{"formula": "TaWMoRh", "sg": "F-43m", "xc": "DFT-PBEsol", "remark": "without LO-TO splitting", "highest-frequency Γ mode without LO–TO splitting [cm-1]": 221}
{"formula": "Al3Co", "sg": "P4/mmm", "xc": "EAM (force field)", "remark": "without LO-TO splitting", "highest-frequency Γ mode without LO–TO splitting [cm-1]": 301}
{"formula": "Mo2Nb", "sg": "P-3m1", "xc": "PET-OMAD-S (machine-learned potential)", "remark": "without LO-TO splitting", "highest-frequency Γ mode without LO–TO splitting [cm-1]": 225}
{"formula": "SiW", "sg": "Pm-3m", "xc": "DFT (LDA)", "remark": "without LO-TO splitting", "highest-frequency Γ mode without LO–TO splitting [cm-1]": 284}